At the r²SCAN level, MgIn<sub>8</sub>Ga<sub>6</sub> in R-3 shows a ρλ along the worst axis of 14.5 ×10⁻¹⁶ Ω m². According to r²SCAN, Sc<sub>3</sub>PtC<sub>4</sub> in Immm has an average interband ε₂ between 800 and 2500 nm of 17. At the r²SCAN level, V<sub>2</sub>Ni<sub>2</sub>Ga in Cmmm shows a stiffness coefficient c<sub>44</sub> of 2.7 GPa, a stiffness coefficient c<sub>55</sub> of 66.5 GPa and a stiffness coefficient c<sub>66</sub> of 110 GPa. At the r²SCAN level, RhPt<sub>3</sub>B in Immm shows a reflectance at 450 nm of 52 %, a reflectance at 550 nm of 60 %, a reflectance at 633 nm of 66 % and a reflectance at 650 nm of 68 %. According to r²SCAN, NaLi<sub>2</sub>PuCl<sub>6</sub> in R3 has an electron DOS mass m<sub>de</sub> of 27 m_e, a conduction band effective density of states N<sub>c</sub> at room temperature of 3.4e+21 cm⁻³, an E(next same-spin CB) − E(lowest CB) of 0.02 eV, an energy separation to the opposite-spin conduction band minimum of 1.65 eV, a hole DOS effective mass of 27 m_e and a 300 K effective density of valence-band states N<sub>V</sub> of 3.5e+21 cm⁻³. At the r²SCAN+rVV10 level, K<sub>2</sub>PtTeS in Imm2 shows an a-axis electron effective mass of 0.30 m_e, an electron effective mass along [001] of 0.48 m_e and an electron effective mass along b of 14 m_e. At the r²SCAN level, lithium osmate in R-3c shows a shear modulus of 101 GPa, an E-modulus of 256 GPa, a Poisson's ratio (μ) of 0.27, a calculated density of 8.25 g/cm3, a B of 187 GPa and an A^U of 1.2. According to r²SCAN, Hf<sub>2</sub>Ta<sub>2</sub>Al<sub>3</sub> in P6/mmm has a modulus of the tantalum nuclear quadrupole coupling e²Qq/h of 63.3 MHz, a max. NQR freq. (Ta) of 13.6 MHz, an EFG tensor eigenvalue V<sub>zz</sub> for Al of -0.82 ×10²¹ V/m², an asymmetry parameter η of the Al EFG tensor of 0.97, a modulus of the aluminum nuclear quadrupole coupling e²Qq/h of 2.90 MHz and a max. NQR freq. (Al) of 0.772 MHz. According to r²SCAN+U, SrNiF<sub>5</sub> in C2/c has a hole eff. mass (c direction) of 0.96 m_e and an effective mass of holes in the b direction of 8.4 m_e. According to r²SCAN+U, Na<sub>2</sub>MgMnF<sub>6</sub> in P2<sub>1</sub>/c has an EFG tensor eigenvalue V<sub>zz</sub> for Na of -0.69 ×10²¹ V/m², an asymmetry parameter η of the Na EFG tensor of 0.54, a modulus of the sodium nuclear quadrupole coupling e²Qq/h of 1.72 MHz, a max. NQR freq. (Na) of 0.903 MHz, an EFG tensor eigenvalue V<sub>zz</sub> for Mg of 0.20 ×10²¹ V/m² and an asymmetry parameter η of the Mg EFG tensor of 0.50. According to r²SCAN, MgZr<sub>5</sub>Al<sub>3</sub> in P6<sub>3</sub>/mcm has a CIE 1976 lightness of 78, a CIE a* of -3, a CIELAB b* (+ yellow, − blue) of 1 and a chroma C* of 3. According to r²SCAN+U, chromium vanadate in C2/m has a mean Bader basin volume V<sub>Bader</sub> of Cr of 7.5 Å3, a mean Bader basin volume V<sub>Bader</sub> of V of 6.7 Å3 and a mean Bader basin volume V<sub>Bader</sub> of O of 13.2 Å3. According to r²SCAN, Rb<sub>2</sub>AgBrF<sub>3</sub> in Amm2 has a volume per atom of 23.2 Å³ per atom. At the r²SCAN+U level, Na<sub>3</sub>WF<sub>7</sub> in Cm shows a formation energy per atom of -2.94 eV/atom. According to r²SCAN+rVV10, trigonal Cs₃NaSc₂Cl₉ in P-3m1 has a volume per atom of 27.9 Å³ per atom. At the r²SCAN level, Ti4ZnBi in Cmmm shows a calculated energy gap including spin-orbit interaction of 0.00 eV. According to r²SCAN, ordered BaAg<sub>2</sub>In<sub>0.5</sub>Ga<sub>1.5</sub> in P-4m2 has an EFG tensor eigenvalue V<sub>zz</sub> for Ba of 0.93 ×10²¹ V/m², an asymmetry parameter η of the Ba EFG tensor of 0.63, a modulus of the barium nuclear quadrupole coupling e²Qq/h of 5.29 MHz, a max. NQR freq. (Ba) of 2.81 MHz, an EFG tensor eigenvalue V<sub>zz</sub> for In of -7.53 ×10²¹ V/m² and an asymmetry parameter η of the In EFG tensor of 0.00. At the r²SCAN level, Sc<sub>2</sub>Sn<sub>3</sub>Bi in I4<sub>1</sub>/amd shows a real dielectric function ε<sub>1</sub>(633 nm) of -5.8 and an Im(ε) at 633 nm of 22. According to r²SCAN+U, RbPuMo2O8 in P-3m1 has a μ_0M_s of 0.24 T. At the r²SCAN level, Ca<sub>2</sub>NiZn<sub>2</sub>P<sub>3</sub> in P6<sub>3</sub>/mmc shows a modulus of the zinc nuclear quadrupole coupling e²Qq/h of 7.13 MHz and a max. NQR freq. (Zn) of 2.14 MHz. At the r²SCAN level, Nb<sub>3</sub>Fe in Pm-3n shows a stiffness coefficient c<sub>11</sub> of 331 GPa, a stiffness coefficient c<sub>12</sub> of 93.2 GPa and a stiffness coefficient c<sub>44</sub> of 54.1 GPa. At the r²SCAN+U level, V2(HPO4)3(PO4) in P1 shows a 300 K effective density of valence-band states N<sub>V</sub> of 4.2e+20 cm⁻³, a separation of the two highest valence bands in the VBM spin channel of 0.63 eV and an energy spacing ΔE between the α- and β-spin valence-band tops of 0.72 eV. According to r²SCAN, RhSBr in F-43m has a calculated lowest direct bandgap of 1.13 eV. At the r²SCAN level, Na3Ag3P2 in R-3m shows an energy above the hull (EAH) of 31 meV/atom, an E<sub>coh</sub> per atom of 2.64 eV/atom and a calculated density of 4.25 g/cm3. According to r²SCAN, zinc succinate in C2/c has a formation energy per atom of -0.81 eV/atom. According to r²SCAN, La<sub>5</sub>Pd<sub>2</sub>Ge<sub>2</sub> in Cmce has an average net Bader charge per La atom of 1.31 e, an average net Bader charge per Pd atom of -1.64 e and an average net Bader charge per Ge atom of -1.63 e. According to r²SCAN, LiEu<sub>2</sub>(CN<sub>2</sub>)I<sub>3</sub> in Fd-3m has a separation of the two highest valence bands in the VBM spin channel of 0.00 eV and an energy spacing ΔE between the α- and β-spin valence-band tops of 2.81 eV. At the r²SCAN+rVV10 level, C12H26N8O10Pt in P-1 shows an electron effective mass at 8° from the b axis of 2.0 m_e, an electron mass 9° off the a-axis of 3.5 m_e and an effective mass of electrons at an angle of 4° to the normal of the ab plane of 20 m_e. According to r²SCAN+rVV10, Sn2SbSe3 in Immm has a Sn 5s partial density of states at the Fermi level per eV per Sn atom of 0.021, a Sn 5p partial density of states at the Fermi level per eV per Sn atom of 0.30, a Sb 5s partial density of states at the Fermi level per eV per Sb atom of 0.015, a Sb 5p partial density of states at the Fermi level per eV per Sb atom of 0.76 and a Se 4p partial density of states at the Fermi level per eV per Se atom of 0.094. At the r²SCAN level, Nb2SnC in C2/m shows a g(E<sub>F</sub>) of 0.48 per eV per atom. According to r²SCAN, CaPuGe<sub>2</sub>O<sub>7</sub> in C2 has an on-site magnetic moment m_Pu of 3.53 Bohr magnetons. According to r²SCAN, ZrRh in Pm-3m has a stiffness coefficient c<sub>11</sub> of 186 GPa, a stiffness coefficient c<sub>12</sub> of 170 GPa and a stiffness coefficient c<sub>44</sub> of 41.2 GPa.